At the HSE06 level, a (11-20)-oriented surface of Si3C [P-6m2, hexagonal] (8.5 Å thick film) shows a CBM depth below vacuum of 4.51 eV. At the LDA level, a (100)-oriented surface of Ba2SbSnP [P2_1/m, monoclinic] (22.1 Å thick film) shows a CBM depth below vacuum of 2.67 eV. According to PBEsol, Te substituting for Se (site 1 of 2) in a sheet of Ge4SSe3 (16.7% Te) has a CBM depth below vacuum of 3.40 eV. According to rVV10, a freestanding sheet of Hf2ZrS2Se4 has a CBM depth below vacuum of 5.13 eV. According to HSE06, a (010)-oriented surface of Cd3ZnS3Te [Cm, monoclinic] (6.2 Å thick film) has a CBM depth below vacuum of 3.53 eV. According to LDA, a sheet of Bi2Sb4SeTe8 [C2/m] (1 layer) has a CBM depth below vacuum of 4.60 eV. According to r2SCAN+D4, a (110)-oriented surface of CuBi3O6 [P2/m, monoclinic] (9.5 Å thick film) has a CBM depth below vacuum of 4.98 eV. According to PBEsol+U, a (100)-oriented surface of NbVO5 [P4/nmm, tetragonal] (16.9 Å thick film) has a CBM depth below vacuum of 5.52 eV. According to HISS, a (001)-oriented surface of RbAgS3 [C2/c, monoclinic] (7.0 Å thick film) has a CBM depth below vacuum of 2.03 eV. According to BEEF-vdW, a (110)-oriented surface of elpasolite-type Cs2NaAlF6 (9.1 Å thick film) has a CBM depth below vacuum of 2.56 eV. According to r2SCAN, a (010)-oriented surface of Cu2CdGeSTe3 [Cm, monoclinic] (12.7 Å thick film) has a CBM depth below vacuum of 4.48 eV. According to r2SCAN, a (010)-oriented surface of RbK4F5 [C2/m, monoclinic] (7.6 Å thick film) has a CBM depth below vacuum of 0.40 eV. According to HSE06+D3(BJ), a freestanding sheet of W2S3Te [C2/m, monoclinic] (thickness of 4 layers) has a CBM depth below vacuum of 3.35 eV. According to HSEsol, a (11-20) thin film of ScInS2 (~7 Å thick, indexed on the ordered crystal's axes, outermost S replaced by Se) has a CBM depth below vacuum of 3.41 eV. At the r2SCAN level, a (11-20)-oriented surface of In4PSb3 [R3m, rhombohedral] (6.7 Å thick film) shows a CBM depth below vacuum of 4.39 eV. At the BEEF-vdW level, a (100)-oriented surface of Sr4PbSe5 [I4/m, tetragonal] (14.7 Å thick film) shows a CBM depth below vacuum of 2.56 eV.